{"formula": "gaseous PFCl⁺", "case": "singlet, cation of: chlorofluorophosphorus", "xc": "ωB97X-D3(BJ)", "zero-point energy [eV]": 0.125}
{"formula": "gaseous P(SH)", "case": "name: (sulfanyl)phosphorus", "xc": "ωB97X-D3(BJ)", "remark": "a ground state's spin is unsure", "zero-point energy [eV]": 0.248}
{"formula": "gaseous Si(iPr)F3", "case": "name: trifluoro(isopropyl)silane", "xc": "ωB97X-D3(BJ)", "zero-point energy [eV]": 2.835}
{"formula": "gaseous NbH", "case": "name: niobium monohydride", "xc": "ωB97X-D3(BJ)", "zero-point energy [eV]": 0.105, "harmonic frequency ω_e [cm^-1]": 1691}
{"formula": "gaseous AlCl(NCO)⁺", "case": "singlet, cation of: chloro(isocyanato)aluminium", "xc": "ωB97X-D3(BJ)", "zero-point energy [eV]": 0.435, "harmonic frequency of the softest vibrational mode [cm^-1]": 60, "highest harmonic frequency [cm^-1]": 2421}
{"formula": "gaseous Al(hfac)⁻", "case": "doublet, anion of: (hexafluoroacetylacetonato)aluminium", "xc": "ωB97X-D3(BJ)", "zero-point energy [eV]": 1.783}
{"formula": "gaseous AsEt2⁻", "case": "singlet, anion of: diethylarsenic", "xc": "ωB97X-D3(BJ)", "zero-point energy [eV]": 3.536}
{"formula": "gaseous NBr2", "case": "name: nitrogen dibromide", "xc": "ωB97X-D3(BJ)", "zero-point energy [eV]": 0.093}